First-principles data

TiCo2Si6 [P-3m1]; PET-OMat-S (machine-learned potential); average volume per atom: 14.1 A^3/atom
BaAgCl6 [R-3m]; PBEsol+D3(BJ); DOS near E_F (about ±0.2 eV): 0.450 states/eV per atom
Pb2CuWO6 [C2/m]; MS2; largest local spin magnetic moment μ_spin: 0.726 Bohr magnetons
In3Ga3AsSb5 [Pmm2]; DFT-PBEsol; formation energy: 0.01 eV/atom
AgCuHgSiSe4 [I-4]; SCAN0; photon energy at which the absorption coefficient reaches 10 μm⁻¹: 2.277 eV; reflectance R at λ = 589 nm: 26.59 %; RI at 589 nm: 3.103; extinction coefficient at 589 nm: 0.272; RI at 193 nm: 2.221; extinction coefficient at 193 nm: 1.532
Pt3Cu5 [Cmmm]; DFT-PBEsol; Debye temperature Θ_D from the average sound velocity: 303.0 K
ScTi2NiO6 [R3]; SevenNet-0 (machine-learned potential) (remark: without LO-TO splitting); maximum zone-center phonon frequency (no LO-TO splitting): 472 cm⁻¹
Co2PdPtNi5 [P1]; PET-OMat-S (machine-learned potential); average volume per atom: 11.9 A^3/atom